{"compound": "BaSrTiSnO6", "space_group": "I-4", "method": "SevenNet-l3i5+D3(BJ) (machine-learned potential)", "remark": "doubtful: the cell and its end members may not have kept one structure", "energy of mixing from Sr2TiSnO6 and Ba2TiSnO6 in the I4/m structure [meV/atom]": 11.00}